Calculated properties

r2SCAN run on AgGe2As3 (Cc, monoclinic), (010) facet, 12.2 Å film finished: mean distance to the closest neighbouring atom = 2.421 Å, film thickness (nucleus to nucleus) = 10.23 Å, shortest interatomic distance d_min = 2.348 Å
r2SCAN run on TiSnTe4 (I-4, tetragonal), antimony at the tin position, 1 in 5 finished: substitution energy = 0.73 eV
mBEEF run on ZrNbSb (I4/mmm, tetragonal), (001) facet, 14.9 Å film (remark: doubtful: it includes the strain energy of another functional's geometry) finished: surface energy γ = 0.96 J/m^2
SevenNet-l3i5 (machine-learned potential) run on V3Ru4Ni (I4/mmm), (100) surface, 4.2 Å film finished: surface energy γ = 1.79 J/m^2
r2SCAN+D3(BJ) run on paraelectric SbSI, cadmium at the antimony position, 1 in 8 finished: unit cell dimension a = 8.681 Å, b = 4.008 Å, unit-cell edge length c = 10.42 Å, average nearest-neighbor distance at the 3-coordinate dopant site = 2.676 Å, change in average atomic volume = 0.032 %
PBEsol run on Mg2YNi (Cmcm, orthorhombic), (001) facet, 12.3 Å film finished: calculated band gap = 0.00 eV
optPBE-vdW run on alpha-GeS finished: calculated max. energy gap near EF = 1.339 eV, calculated energy of the lowest unoccupied state relative to the highest occupied state = 1.339 eV [measured: band gap = 1.8 eV (300 K)]
LAK run on Si3C (P-3m1, trigonal) finished: DOS within ~0.4 eV of EF = 0.124 states/eV per atom